Computed values

Task: estimate the r2SCAN+rVV10 shifted to the HSE06 gap result for C14H10BrN3O3 [P1, #1].
Answer: direct-transition absorption onset at α = 1 × 10⁴ cm⁻¹ 3.20 eV, computed absorption onset energy minus bandgap 0.16 eV, direct-transition absorption onset at α = 10 × 10⁴ cm⁻¹ 3.20 eV, α_dir(589 nm) 0.00 per μm and photovoltaic efficiency limit of a 0.5 μm film from direct optical transitions 2.5 %

Task: estimate the r2SCAN shifted to the HSE06 gap result for perovskite ZrLaO2N.
Answer: direct-transition absorption onset at α = 1 × 10⁴ cm⁻¹ 3.05 eV, computed absorption onset energy minus bandgap 0.21 eV, direct-transition absorption onset at α = 10 × 10⁴ cm⁻¹ 3.78 eV, α_dir(589 nm) 0.00 per μm and photovoltaic efficiency limit of a 0.5 μm film from direct optical transitions 4.3 %

Q: What does r2SCAN shifted to the HSE06 gap give for Hf7TiO16 [P-1]?
A: The direct-transition absorption onset at α = 1 × 10⁴ cm⁻¹ is 4.65 eV, the computed absorption onset energy minus bandgap is 0.08 eV, the direct-transition absorption onset at α = 10 × 10⁴ cm⁻¹ is 5.14 eV, the α_dir(589 nm) is 0.00 per μm and the photovoltaic efficiency limit of a 0.5 μm film from direct optical transitions is 0.0 %.

Q: What does r2SCAN+rVV10 shifted to the HSE06 gap give for C18H20N8O2Pd [P-1, #2]?
A: The direct-transition absorption onset at α = 1 × 10⁴ cm⁻¹ is 4.58 eV, the computed absorption onset energy minus bandgap is 0.74 eV, the direct-transition absorption onset at α = 10 × 10⁴ cm⁻¹ is 4.70 eV, the α_dir(589 nm) is 0.00 per μm and the photovoltaic efficiency limit of a 0.5 μm film from direct optical transitions is 0.0 %.

Task: estimate the r2SCAN shifted to the HSE06 gap result for VNbSrO6 [P3, #143].
Answer: direct-transition absorption onset at α = 1 × 10⁴ cm⁻¹ 4.41 eV, computed absorption onset energy minus bandgap 0.02 eV, direct-transition absorption onset at α = 10 × 10⁴ cm⁻¹ 4.50 eV, α_dir(589 nm) 0.00 per μm and photovoltaic efficiency limit of a 0.5 μm film from direct optical transitions 0.0 %

Task: estimate the r2SCAN shifted to the HSE06 gap result for Fr2ZrP2O8 [P-3m1, #164].
Answer: direct-transition absorption onset at α = 1 × 10⁴ cm⁻¹ 6.11 eV, computed absorption onset energy minus bandgap 0.21 eV, direct-transition absorption onset at α = 10 × 10⁴ cm⁻¹ 6.31 eV, α_dir(589 nm) 0.00 per μm and photovoltaic efficiency limit of a 0.5 μm film from direct optical transitions 0.0 %

Task: estimate the r2SCAN shifted to the HSE06 gap result for painite (CaAl9ZrO18B).
Answer: direct-transition absorption onset at α = 1 × 10⁴ cm⁻¹ 6.75 eV, computed absorption onset energy minus bandgap 0.07 eV, direct-transition absorption onset at α = 10 × 10⁴ cm⁻¹ 7.29 eV, α_dir(589 nm) 0.00 per μm and photovoltaic efficiency limit of a 0.5 μm film from direct optical transitions 0.0 %

Q: What does r2SCAN+rVV10 shifted to the HSE06 gap give for potassium lanthanum sulfide [P63/mmc, #194]?
A: The direct-transition absorption onset at α = 1 × 10⁴ cm⁻¹ is 3.73 eV, the computed absorption onset energy minus bandgap is 0.29 eV, the direct-transition absorption onset at α = 10 × 10⁴ cm⁻¹ is 3.85 eV, the α_dir(589 nm) is 0.00 per μm and the photovoltaic efficiency limit of a 0.5 μm film from direct optical transitions is 0.4 %.

Q: What does r2SCAN shifted to the HSE06 gap give for Sb4O10SH2 [Pca21, #29]?
A: The direct-transition absorption onset at α = 1 × 10⁴ cm⁻¹ is 4.68 eV, the computed absorption onset energy minus bandgap is 0.03 eV, the direct-transition absorption onset at α = 10 × 10⁴ cm⁻¹ is 5.24 eV, the α_dir(589 nm) is 0.00 per μm and the photovoltaic efficiency limit of a 0.5 μm film from direct optical transitions is 0.0 %.

Q: What does r2SCAN shifted to the HSE06 gap give for Li4Na2CsB7O14 [P-1, #2]?
A: The direct-transition absorption onset at α = 1 × 10⁴ cm⁻¹ is 7.09 eV, the computed absorption onset energy minus bandgap is 0.51 eV, the direct-transition absorption onset at α = 10 × 10⁴ cm⁻¹ is 8.44 eV, the α_dir(589 nm) is 0.00 per μm and the photovoltaic efficiency limit of a 0.5 μm film from direct optical transitions is 0.0 %.

Q: What does r2SCAN+rVV10 shifted to the HSE06 gap give for ordered K0.5Li0.5ZnBr3 [C2/c, #15]?
A: The direct-transition absorption onset at α = 1 × 10⁴ cm⁻¹ is 4.72 eV, the computed absorption onset energy minus bandgap is 0.05 eV, the direct-transition absorption onset at α = 10 × 10⁴ cm⁻¹ is 5.38 eV, the α_dir(589 nm) is 0.00 per μm and the photovoltaic efficiency limit of a 0.5 μm film from direct optical transitions is 0.0 %.

Task: estimate the r2SCAN+rVV10 shifted to the HSE06 gap result for TaK3S4 [Pnma, #62].
Answer: direct-transition absorption onset at α = 1 × 10⁴ cm⁻¹ 3.94 eV, computed absorption onset energy minus bandgap 0.21 eV, direct-transition absorption onset at α = 10 × 10⁴ cm⁻¹ 4.03 eV, α_dir(589 nm) 0.00 per μm and photovoltaic efficiency limit of a 0.5 μm film from direct optical transitions 0.1 %

Q: What does r2SCAN shifted to the HSE06 gap give for zinc orthotitanate [C2/m, #12]?
A: The direct-transition absorption onset at α = 1 × 10⁴ cm⁻¹ is 4.13 eV, the computed absorption onset energy minus bandgap is 0.15 eV, the direct-transition absorption onset at α = 10 × 10⁴ cm⁻¹ is 4.70 eV, the α_dir(589 nm) is 0.00 per μm and the photovoltaic efficiency limit of a 0.5 μm film from direct optical transitions is 0.0 %.

Q: What does r2SCAN+rVV10 shifted to the HSE06 gap give for tungsten oxytetrachloride [I4, #79]?
A: The direct-transition absorption onset at α = 1 × 10⁴ cm⁻¹ is 3.00 eV, the computed absorption onset energy minus bandgap is 0.09 eV, the direct-transition absorption onset at α = 10 × 10⁴ cm⁻¹ is 3.03 eV, the α_dir(589 nm) is 0.00 per μm and the photovoltaic efficiency limit of a 0.5 μm film from direct optical transitions is 4.5 %.

Task: estimate the r2SCAN shifted to the HSE06 gap + spin-orbit coupling result for BiMgO(PO4) [P21/c].
Answer: direct-transition absorption onset at α = 1 × 10⁴ cm⁻¹ 4.89 eV, computed absorption onset energy minus bandgap 0.11 eV, direct-transition absorption onset at α = 10 × 10⁴ cm⁻¹ 5.07 eV, α_dir(589 nm) 0.00 per μm and photovoltaic efficiency limit of a 0.5 μm film from direct optical transitions 0.0 %

Task: estimate the r2SCAN shifted to the HSE06 gap result for ScAc2ErO6 [P21/c, #14] (remark: 4f levels left out).
Answer: direct-transition absorption onset at α = 1 × 10⁴ cm⁻¹ 6.34 eV, computed absorption onset energy minus bandgap 0.22 eV, direct-transition absorption onset at α = 10 × 10⁴ cm⁻¹ 6.62 eV, α_dir(589 nm) 0.00 per μm and photovoltaic efficiency limit of a 0.5 μm film from direct optical transitions 0.0 %